Q: What does DFT (r2SCAN) give for tetragonal Pd-Zn compound Pd₄Zn₉ in I4̄2m?
A: The net magnetic moment μ is 0.00 Bohr magnetons per atom.

Task: estimate the Boltzmann equation in the hybrid HSE06 result for orthorhombic ZnGeN2 in Pna21.
Answer: κC/(κP + κC) at room temperature (phonon BTE, HSE06) 0.34 %, max/min LTC anisotropy at room temperature (DFT-HSE06 + BTE) 1.08, HSE06-BTE phonon thermal conductivity at room temperature, minimised over all directions 61.19 W m⁻¹ K⁻¹, average phonon linewidth-to-frequency ratio at room temperature from the Boltzmann transport equation with HSE06 0.71 % and orientation-averaged phonon thermal conductivity at room temperature calculated with the HSE06 hybrid functional 63.7 W m⁻¹ K⁻¹